First-principles data

Q: What does hybrid DFT (HSE06) give for C on Si's site next to interstitial F in diamond cubic Si (space group Fd-3m) (charge 0, spin 1/2, about Cs symmetry, nucleus: Si with 1 F at 1.83 Å, 1 C at 1.95 Å and 2 Si at 2.38 to 2.39 Å, with the most spin) (remark: this charge is never the stable one; probably depends on the cell's size; the isotropic part lacks core polarization)?
A: The Fermi-contact hyperfine coupling a for silicon-29 is -133 MHz and the anisotropic ²⁹Si hyperfine constant b (A∥ = a + 2b) is -18.4 MHz.